Calculations on CuCaPN (P4/nmm) with LDA yield an energy of formation of -1.04 eV/atom.

With rev-vdW-DF2, we obtain for Cu$_{5}$Ag (P4/mmm) (at a pressure of 10 GPa) a density of states within about 0.2 eV of the Fermi level of 0.290 states/eV per atom.

Calculations on ZnAg$_{2}$GeTe$_{4}$ (I$\bar{4}$2m) with PET-MAD-S 1.6 (machine-learned potential) yield an elastic constant C44 of 23.42 GPa, a Poisson's ratio (Hill average) of 0.336, a longitudinal speed of sound in a polycrystal of 3.382 km/s, a transverse speed of sound in a polycrystal of 1.679 km/s and an elastic Debye temperature of 179.3 K.

With SevenNet-0 (machine-learned potential), we obtain for NbZr$_{2}$HfN$_{4}$ (Pmmm) a shear modulus (Hill average) of 83.47 GPa, a Young's modulus (Hill average) of 228.0 GPa, a Poisson's ratio (Hill average) of 0.365, a longitudinal speed of sound in a polycrystal of 6.652 km/s, a transverse speed of sound in a polycrystal of 3.063 km/s and an elastic Debye temperature of 450.1 K.

Calculations on Tl2HfBr2I4 (C2/m) with HSE06 yield an energy of formation of -1.14 eV/atom.

With AK13, we obtain for GaKO$_{2}$ (P6$_{3}$/mmc) a computed smallest direct gap of 4.994 eV.

Calculations on InNb$_{4}$B$_{2}$P (P$\bar{6}$m2) with PBEsol (remark: doubtful) yield a phonon-limited resistivity at 300 K of 37.7 μΩ cm.

With r2SCAN, we obtain for RhCaN (P4/mmm) a resistivity times mean free path, ρλ (in the basal plane) of 50.21 10⁻¹⁶ Ω m² and a resistivity times mean free path, ρλ (along c) of 4.263 10⁻¹⁶ Ω m².

Calculations on AlInO$_{3}$ (R3m) (-1.2% isotropic strain within the (11$\bar{2}$0) plane) with r²SCAN0 yield a computed band gap of 5.12 eV.

With PBEsol, we obtain for CsHI2 (I4/mcm) an elastic Debye temperature of 101.1 K.

Calculations on TaSrN$_{2}$ (R$\bar{3}$m) with HSE06 yield a density of states within about 0.2 eV of the Fermi level of 0.275 states/eV per atom and a mean Fermi velocity of 6.816 10⁵ m/s.

With mBEEF, we obtain for Zn$_{3}$Pt$_{2}$Sr (P6/mmm) a volume of 18.1 Å³/atom.